Computed values

When Ni on Ti's site in rutile TiO2 (P42/mnm) (charge -2, spin 1, about D2h symmetry, nucleus: Ti with 6 O at 1.87 to 2.01 Å, 2.9 Å from the atom with the most spin, mean of 2 alike) is calculated with PBEsol on HSE06 geometries (remark: not checked against measurements), the quadrupole coupling constant eQV_zz/h for titanium-47 is 19.4 MHz.
When the complex formed by a magnesium atom occupying a hafnium lattice site and a titanium atom occupying a hafnium lattice site in HZO (Pc) (polar orthorhombic phase, Hf and Zr in alternate (001) planes, charge -1, spin 1/2, about C1 symmetry, nucleus: Ti with 7 O at 1.78 to 2.57 Å, part of the defect, 3.8 Å from the atom with the most spin) is calculated with r2SCAN on HSE06 geometries (remark: not checked against measurements; this charge is never the stable one), the quadrupole coupling constant eQV_zz/h for titanium-47 is -30.9 MHz.